compound & space group & theory & remark & highest zone-center phonon [cm⁻¹] \\
\hline
Ge3SeTe2 & P3m1 & PET-MAD-S 1.6 (machine-learned potential) & without LO-TO splitting & 194 \\
CaHgI2 & R-3m & PBEsol & doubtful: it relaxed to a cell whose proportions differ from the given one's by over 8%; without LO-TO splitting & 214 \\
BaCaZnP2 & Cmc21 & PET-OMat-S (machine-learned potential) & without LO-TO splitting & 276 \\
Rb2RuI6 & Fm-3m & MACE-MPA-0 (machine-learned potential) & without LO-TO splitting & 143 \\
Ca2HgI4 & R-3m & rVV10 & without LO-TO splitting & 223 \\
Au4Cu & I4/m & PET-OMat-S (machine-learned potential) & without LO-TO splitting & 139 \\
NiAgZn4 & C2/m & PBEsol & without LO-TO splitting & 236 \\
SrCoTeO5 & C2/c & SevenNet-l3i5 (machine-learned potential) & without LO-TO splitting & 681 \\
WCr5 & C2/m & PBEsol & without LO-TO splitting & 356 \\
NbNiSi & P4/nmm & PBEsol & without LO-TO splitting & 410 \\
Co2AgCu & I4/mmm & MACE-MPA-0 (machine-learned potential) & without LO-TO splitting & 225 \\
Fe3Co2Pt & P-3m1 & PBEsol & without LO-TO splitting & 283 \\